Calculated properties

Formula & System & Theory & Remark & D(0 K) [eV] \\
\hline
gas-phase dissociation HSCH2CH2SH⁻ (in loosely held pieces) → CH2CH2SH⁻ (as loosely held pieces) + SH & parent molecule: 1,2-ethanedithiol & ωB97M-V//ωB97X-D3(BJ) & not checked against measurements; the ion is at best metastable & 0.81 \\
SiH$_{2}$(SH)⁺ + H dissociation pathway of isolated SiH$_{3}$(SH)⁺ & - & ωB97M-V//ωB97X-D3(BJ) & not checked against measurements & 1.37 \\
gas-phase fragmentation of WOCl⁺ to O⁺ and neutral WCl & - & ωB97M-V//ωB97X-D3(BJ) & not checked against measurements & 12.71 \\
gas-phase fragmentation of the GeClBr$_{3}$⁻ anion to GeClBr$_{2}$⁻ and atomic bromine & - & ωB97M-V//ωB97X-D3(BJ) & not checked against measurements & 1.37 \\
gas-phase dissociation CrMe2⁻ → CrMe⁻ + CH3 & - & ωB97M-V//ωB97X-D3(BJ) & not checked against measurements & 2.45 \\
gas-phase dissociation SiCl3(StBu)⁺ → SiCl2(StBu) + Cl⁺ & - & ωB97M-V//ωB97X-D3(BJ) & not checked against measurements & 8.67 \\
gas-phase dissociation GaCl3(C2H4)⁻ → GaCl2(C2H4)⁻ (as loosely held pieces) + Cl & - & ωB97M-V//ωB97X-D3(BJ) & not checked against measurements & 3.32 \\
gas-phase dissociation GeCl3(dmae)⁺ (rearranged) → GeCl3 + dmae⁺ (rearranged) & dmae: 2-dimethylaminoethoxo & ωB97M-V//ωB97X-D3(BJ) & not checked against measurements & 0.80 \\